Crystal  Space group  Functional  Result
Ba2 Br6 Cd1  P21/c, monoclinic  r²SCAN+rVV10 shifted to the HSE06 gap  long-wavelength index of refraction 1.90; high-frequency dielectric constant 3.60; refractive index at 589 nm 1.94; Δn (long-wavelength limit) 0.021; Δn at 589 nm 0.022; Abbe value 30
K1 Na1 S3  Cmc21, orthorhombic  r²SCAN+rVV10 shifted to the HSE06 gap  long-wavelength index of refraction 2.02; high-frequency dielectric constant 4.06; refractive index at 589 nm 2.14; Δn (long-wavelength limit) 0.463; Δn at 589 nm 0.580; E_onset (direct absorption, α = 1/μm) 2.47 eV
Rb2U3PuO12  R-3m  r²SCAN shifted to the HSE06 gap  long-wavelength index of refraction 1.92; high-frequency dielectric constant 3.70; refractive index at 589 nm 1.98; Δn (long-wavelength limit) 0.054; Δn at 589 nm 0.059; Abbe value 23
Cd1 Hg2 S4 Zn1  I-42m, tetragonal  r²SCAN shifted to the HSE06 gap  long-wavelength index of refraction 2.56; high-frequency dielectric constant 6.58; refractive index at 589 nm 2.73; Δn (long-wavelength limit) 0.001; Δn at 589 nm 0.045; E_onset (direct absorption, α = 1/μm) 1.40 eV
Br3 Fr4 I1  Cmmm, orthorhombic  r²SCAN+rVV10 shifted to the HSE06 gap  long-wavelength index of refraction 1.67; high-frequency dielectric constant 2.80; refractive index at 589 nm 1.70; Δn (long-wavelength limit) 0.001; Δn at 589 nm 0.001; Abbe value 33
vanadium diselenide  P-6m2, hexagonal  r²SCAN+rVV10 shifted to the HSE06 gap  long-wavelength index of refraction 3.89; high-frequency dielectric constant 15.1; refractive index at 589 nm 4.12; Δn (long-wavelength limit) 0.753; Δn at 589 nm 0.603; E_onset (direct absorption, α = 1/μm) 0.89 eV
C16H20Cl2CuN4O10  P-1, triclinic  r²SCAN+rVV10 shifted to the HSE06 gap  long-wavelength index of refraction 1.69; high-frequency dielectric constant 2.85; refractive index at 589 nm 1.71; Δn (long-wavelength limit) 0.193; Δn at 589 nm 0.209; Abbe value 37
Br6 Cs1 La1 Tl2  R3, rhombohedral  r²SCAN+rVV10 shifted to the HSE06 gap  long-wavelength index of refraction 1.83; high-frequency dielectric constant 3.36; refractive index at 589 nm 1.88; Δn (long-wavelength limit) 0.022; Δn at 589 nm 0.025; Abbe value 25